{"compound": "Sr2Pd3InSn4", "space_group": "P-4m2", "system": "neutral Pd vacancy (8-fold site), 30-atom cell", "method": "r2SCAN+SOC", "electronic DOS in a window of about ±0.4 eV centered on the Fermi energy [states/eV per atom]": 0.415}
{"compound": "Y2RhGa3", "space_group": "P63/mmc", "method": "HSE06 hybrid DFT", "electronic DOS in a window of about ±0.4 eV centered on the Fermi energy [states/eV per atom]": 0.427}